First-principles data

| formula | space group | theory | result |
|---|---|---|---|
| hexagonal WReTe4 | P-6m2, No. 187 | rev-vdW-DF2 | lowest optical-branch frequency at the BZ center (negative for an imaginary mode) 23.38 cm^-1 |
| tetragonal Mg5SSe4 | I-4m2, No. 119 | PET-OMAD-S (machine-learned potential) | formation energy -1.25 eV per atom |